Calculated properties

At the r2SCAN on r2SCAN+rVV10 geometries level, a surface Hf atom (bonded to 6 O, and to N of the adsorbate; 0.8 Å below the adsorbate-free surface's top heavy atom) beside intact adsorbed SiMe3(NMe2) on bare monoclinic HfO2(-111) (coverage 0.76 per nm²) shows a Hf Bader charge (ground state) of 2.64 e and a Hf Bader charge (core-hole state, incl. hole charge) of 2.76 e.